Calculated properties

r2SCAN predicts that PdAu3Sn6 (P3m1) has an atomic volume of 23.7 Å³ per atom.
LAK predicts that TiIrGe (P-6m2) (remark: doubtful: it includes the strain energy of another functional's geometry) has an energy difference ΔE with respect to the Pnma phase of 42.12 meV atom⁻¹.